Formula  Symmetry  System  Method  Remark  Result
fluorinated monoclinic HfO2(001), with 7.6 bridging F per nm²  -  C atom (bonded to H, O and 2 C) of intact adsorbed iPrOH, coverage 0.95 per nm²  r²SCAN ΔSCF on r²SCAN+rVV10 geometries  its lab check passed, but had no case like this; one of several forms of this termination; the surface is metastable, as it has a lower form  C 1s binding energy (referenced to the vacuum level of the adsorbate-free surface, calibrated to one measured line) 292.38 eV
single Zn adatom on α-quartz SiO2(0001) with 9.7 geminal silanols per nm²  -  -  r²SCAN+rVV10  the adatom is only metastable, as it can react with the surface  nearest H neighbor distance at the minimum-energy binding site 3.32 Å; height h at the preferred adsorption site, above the top atom of the clean surface 2.25 Å; Bader charge in the most favourable adsorption site 0.04 e; absolute Hirshfeld spin moment of the adatom at its most stable site 0.00 Bohr magnetons
reaction SiH3N(CH3)2* → N(CH3)2* + SiH3* on Si-terminated IrSi(011) (axes b < a < c) precovered with 7.6 Cl per nm²  -  surface cell area 1.57 nm²  optB88-vdW//rev-vdW-DF2  the same calculation in rev-vdW-DF2 missed its lab check on clean surfaces' barriers; the layer rearranges into a higher form than its reference, and a lower one may exist  saddle-point energy with respect to the gaseous reactant 1.52 eV
CH3OH* dissociation into CH3* and OH* on O-precovered Ir(111) (9.7 O/nm²)  -  surface cell area 1.03 nm²  harmonic transition-state theory on optB88-vdW//rev-vdW-DF2  the same calculation in rev-vdW-DF2 missed its lab check on clean surfaces' barriers; the barrier may be too high, as the path starts above the reactants' lowest state; the layer rearranges into a higher form than its reference, and a lower one may exist; the search may have missed a lower arrangement of the layer  log10 of the unblocked reaction probability per gas-surface encounter at 300 °C (no blocking by the layer) -17.6
the reaction AlI3* → AlI2* + I* on Al-terminated Al3Ti(110) precovered with 17.1 Al per nm²  -  1.4 nm² cell  RPBE//rev-vdW-DF2  -  saddle-point energy with respect to the gaseous reactant -0.54 eV; transition-state destabilization relative to the clean surface, both energies referenced to the gas (positive = less stable) 0.82 eV
gaseous Ti(tBu)(OMe)3  -  name: (tert-butyl)trimethoxotitanium  ωB97X-D3(BJ)  -  ZPVE 6.707 eV
diamond cubic Si  Fd-3m, cubic  Si self-interstitial, overall spin moment 1 μB when the defect charge is +1, 0 μB when it is 0, metastable arrangement when it is 0  r2SCAN  one charge is never the lowest (negative U); one vibration describes it poorly; such values missed their lab check  Huang–Rhys factor S for relaxation in charge state +1 from the geometry of charge state 0 23; effective phonon energy ħΩ in charge state +1, along the +1/0 configuration coordinate 18 meV; Huang–Rhys factor S for relaxation in charge state 0 from the geometry of charge state +1 16; effective phonon energy ħΩ in charge state 0, along the +1/0 configuration coordinate 12 meV; PL band width W(0 K) for electron capture by the +1 state 0.08 eV
ZnCl2 on Ru(0001) with 15.7 preadsorbed Zn atoms per nm²  -  surface cell area 1.02 nm²  r²SCAN+rVV10//rev-vdW-DF2  the same calculation in rev-vdW-DF2 missed its lab check on clean surfaces; an adsorbed state may be short-lived  change in adsorption energy relative to the clean surface (positive = weaker binding) 1.01 eV